DFT results

When the reaction Mo(cht)(CO)3 → C10H7MoO3* + H* (by C-H scission, on the surface's metal atoms; Mo(cht)(CO)3 = tricarbonyl(cycloheptatriene)molybdenum) at a full inhibitor layer of ethanol (bound by EtOH → C2H5O* + ½ H2; 6.7 per nm²), less one molecule per cell, on bare TiN(100) (1.78 nm² cell, gas at 10 Pa) is calculated with transition-state theory on optB88-vdW//r2SCAN+rVV10 (remark: not checked against measurements; a product has no bond to the surface, and might desorb; assumes that the H is carried off; with estimated vibrations), the log10 of the net rate per site in s⁻¹ at 150 °C, for this reaction in the absence of competing ones is -22.8, the log10 of the net rate per site in s⁻¹ at 250 °C, for this reaction in the absence of competing ones is -19.0 and the log10 of the net rate per site in s⁻¹ at 350 °C, for this reaction in the absence of competing ones is -16.5.

When the reaction [C4H9S]* + AlCl3 → Cl* + [C4H9S]AlCl2* at a full inhibitor layer of butanethiol (bound by BuSH → C4H9S* + ½ H2; 6.1 per nm²) on bare (110) face of tungsten (surface cell area 1.48 nm²) is calculated with rev-vdW-DF2//r2SCAN+rVV10 (remark: not checked against measurements; from a constrained structure, not a true saddle; the top may be a constrained point on the way into the layer), the E<sub>TS</sub> − E(separated reactants) is 2.59 eV.

When Hf(NO3)4 adsorbed on a full inhibitor layer of (dimethylamino)trimethylsilane (bound by SiMe3(NMe2) + H* → SiC3H9* + C2H7N; 2.5 per nm²), less one molecule per cell, on a-HfO<sub>2</sub> with an OH site density of 6.7 sites/nm² (surface cell area 1.19 nm²) is calculated with rev-vdW-DF2//r2SCAN+rVV10 (remark: not checked against measurements; one patch of a glass that a learned potential made), the adsorption energy for molecular (undissociated) adsorption, negative if favorable is -1.65 eV.

When the reaction Ru(EtCp)* + H2 → RuH* + EtCpH on methylated amorphous SiO2 (a model of SiOCH), with 2.8 Si-CH3 and 1.4 OH per nm², carrying the product of O-H* + Ru(EtCp)(NC4H4) → O-Ru(EtCp)* + pyrrole (1.45 nm² cell) is calculated with HSE06-D3(BJ)//r2SCAN+rVV10 (remark: not checked against measurements; one patch of a glass that a learned potential made; the reference surface relaxed to a lower form; the slab may have a lower form), the reaction energy from the separated reactants to the separated products is 3.02 eV and the overall reaction energy, separated reactants to separated products (annealed surface) is 2.88 eV.

We ran transition-state theory on optB88-vdW//r2SCAN+rVV10 on bis(ethylcyclopentadienyl)ruthenium adsorbed on a full inhibitor layer of (dimethylamino)trimethylsilane (bound by SiMe3(NMe2) → SiC5H14N* + ½ H2; 2.0 per nm²) on bare Cu(100) (1.01 nm² cell) (remark: not checked against measurements; crowded by its periodic images; with estimated vibrations) and found that its molecular desorption activation energy from the local Arrhenius slope at 250 °C is 0.94 eV, its base-10 logarithm of the rate constant for desorption of the intact molecule in s⁻¹ at 150 °C is 7.1, its base-10 logarithm of the rate constant for desorption of the intact molecule in s⁻¹ at 250 °C is 9.2 and its base-10 logarithm of the rate constant for desorption of the intact molecule in s⁻¹ at 350 °C is 10.7.

We ran transition-state theory on r2SCAN+rVV10 on the reaction C4H7O2* + H2 → nPrCOOH + H* at a full inhibitor layer of butanoic acid (bound by nPrCOOH → C4H7O2* + ½ H2; 6.3 per nm²) on bare (0001) face of ruthenium (surface cell area 1.57 nm², p = 10 Pa) (remark: this method missed its lab check on layers' densities and losses) and found that its base-10 logarithm of the product desorption rate constant in s⁻¹ at 250 °C is 6.6 and its log10 of the reactive sticking coefficient at 250 °C is -12.1.